{"formula": "the reaction Ir(cyclo[C(CHCH3)CHCHCHCH])* → Ir* + cyclo[C(CHCH3)CHCHCHCH]* on Ir(111) precovered with 3.9 N per nm²", "case": "1.03 nm² cell", "xc": "harmonic transition-state theory on optB88-vdW//rev-vdW-DF2", "remark": "the same calculation in rev-vdW-DF2 missed its lab check on clean surfaces' barriers; DFT didn't follow the whole path", "log10 of the forward rate constant in s⁻¹ at 200 °C": -12.0, "log10 of the forward rate constant in s⁻¹ at 300 °C": -7.7, "log10 of the forward rate constant in s⁻¹ at 400 °C": -4.7, "log10 of the reverse rate constant in s⁻¹ at 300 °C, per site at unit coverages": -3.6}